DFT results

With r²SCAN+U, we obtain for monoclinic Cu2Ge3O8 [C2/m, No. 12] a largest spin moment within a sphere of 0.73 μB.